The (11-20) surface of ScZnInO4 (space group R3m) (3.4 Å film) was studied in LDA, where its electron affinity χ equals 4.2 eV.
Within RPBE, the (100) surface of beta-Ga2O3 (space group C2/m) (12.1 Å film) is found to have an E_vac − E_VBM of 6.9 eV.